Simulation summary

Task: estimate the r2SCAN result for Ag2HfSiO5 (#19).
Answer: net magnetic moment μ 0.00 μB per atom

Task: estimate the r2SCAN result for the (112) surface of MnCu2 (I4/mmm).
Answer: surface energy γ 1.75 J/m^2

Task: estimate the r2SCAN result for SrSmCrRuO6 (#4).
Answer: current spin polarization along the optimal direction 0.00 %, maximum altermagnetic spin splitting 0.00 eV, average altermagnetic spin splitting 0.000 eV and altermagnetic (AM) stabilisation energy ΔE = min(E_non-AM) − min(E_AM) -64.7 meV per magnetic atom

Q: What does r2SCAN give for NiCu2 (#71)?
A: The bulk elastic modulus is 186 GPa.

Q: What does r2SCAN+rVV10 give for PtIrBr7 (P-1)?
A: The mean atomic volume is 27.1 A^3/atom.

Q: What does r2SCAN give for WMo4Fe (#123)?
A: The mean atomic volume is 15.1 A^3/atom.

Q: What does r2SCAN give for Hf2NbO6 (#14)?
A: The formation energy is -3.45 eV per atom.

Q: What does r2SCAN give for the (311) surface plane of Ra2BaWO6 (#225)?
A: The E_vac − E_VBM is 3.87 eV.